r2SCAN predicts that 4H-SiC, doped with 10^18.75 cm⁻³ Al, grown at 1900 °C with anion share 1 has a log10 of the hole concentration in cm⁻³ of 18.03, a log₁₀ of the concentration of compensating charges in cm⁻³ of 12.66 and a supersaturation of the dopant of -1.31 eV.